DFT-PBE run on Zr₅SiN₈ [F4̄3m] finished: average electron effective mass = 0.27 m₀